First-principles data

r2SCAN gives Ba₂PdPt₂ intermetallic (Immm) an incompressibility of 74 GPa.